{"formula": "aqueous cleavage of the In-O bond of In(OH)2(H2O)-OZn(OH)(H2O)2 (a cluster model of an oxide of In, Ga, Zn or Sn, such as IGZO or ITO) by HF", "case": "3 further explicit waters, etchant at 1 mol/L, a path on which the metal first binds the new group", "xc": "r2SCAN-D4/SMD//B3LYP-D4", "remark": "this method missed its lab check; includes the metal's uptake of water; the metal may hold too few waters; forms with a further bridge, which can be much lower, were left out", "free energy of the pre-reaction complex with respect to the isolated reactants at 25 °C [kJ/mol]": -48.1, "Gibbs free energy change at 25 °C from the separated reactants to transition state 1 (In-F bond-forming step) [kJ/mol]": -8.8, "ΔG(INT1) at 25 °C relative to separated reactants (scissile bond intact, incoming non-water ligand coordinated to the metal) [kJ/mol]": -54.8, "Gibbs free energy of TS2 (2 H transfers) relative to the separated reactants at 25 °C [kJ/mol]": -28.7, "Gibbs free energy of the second intermediate (bond intact, new non-water ligand on the metal) relative to the separated reactants at 25 °C [kJ/mol]": -20.6, "ΔG(TS3, In–O cleavage) vs. separated reactants at 25 °C [kJ/mol]": -10.1}
{"formula": "hexagonal lanthanum(III) oxide", "case": "Zn at the La position (Zn_La), net spin 2 μB at charge +1 and 1 μB at charge 0", "xc": "DFT (r2SCAN)", "remark": "the same atoms are lower as another defect; such energies were too low in their lab check", "photon energy of vertical emission on electron capture at charge +1, if radiative [eV]": 3.17}